First-principles data

DFT (r2SCAN) gives Co4Ga3Ge (R3) a log-log slope of magnetic moment versus volume of 2.12 and a bulk modulus under hydrostatic loading of 166 GPa.
DFT (r2SCAN) predicts that kappa-Co3AlC (Pm-3m) has a log-log slope of magnetic moment versus volume of 1.57 and a bulk modulus under hydrostatic loading of 222 GPa.